| Crystal | Symmetry | System | Functional | Result |
|---|---|---|---|---|
| WTe2 | - | 2D sheet | r2SCAN+rVV10 | energy of formation 0.00 eV/atom |
| L10 NiPd | P4/mmm, #123 | (1,1) superlattice | RPBE | density of states within about 0.4 eV of the Fermi level 1.451 states/eV per atom; spin polarisation near the Fermi level -65.94 %; largest spin moment on one atom 0.904 μB |
| SiGeC6 | P-4m2, #115 | (1,1) superlattice | DFT-PBEsol | mean electron mass 0.47 m_e |
| Ru4Zn2SnGe | P4/mmm, #123 | (3,3) superlattice | DFT-r2SCAN | volume 14.2 Å³/atom |
| PtSe2 | - | 2D sheet, parallel-stacked bilayer, Se on top of Pt | DFT-PBE | calculated smallest direct gap 1.136 eV |
| ZrS2 | - | sheet, two layers, turned 180°, S over S | DFT-HSE06 | ionization energy 7.04 eV |
| Mg3AsP | P3m1, #156 | (1,1) superlattice | MACE-MPA-0 (machine-learned potential) | volume 20.7 Å³/atom |
| PtNiSiGe | P21, #4 | (2,2) superlattice | DFT-r2SCAN | density of states within about 0.4 eV of the Fermi level 0.291 states/eV per atom |
| MgZnSi2O6 | P2/m, #10 | (2,2) superlattice | SevenNet-l3i5 (machine-learned potential) | shear modulus (Hill average) 44.89 GPa; Young's modulus (Hill average) 123.0 GPa; Poisson's ratio (Hill average) 0.370; longitudinal speed of sound in a polycrystal 7.287 km/s; transverse speed of sound in a polycrystal 3.314 km/s; elastic Debye temperature 519.3 K |
| HfTiWMoSi4 | Pmm2, #25 | (1,1) superlattice | DFT-PBEsol | energy of formation -0.38 eV/atom |
| WS2 | - | 2D sheet, double layer, interlayer rotation 180°, S–S eclipsed across the interface | DFT-PBE | ionization energy 5.48 eV |
| Ba2CuO2Te | P4/mmm, #123 | - | DFT-PBE | density of states within about 0.4 eV of the Fermi level 0.314 states/eV per atom |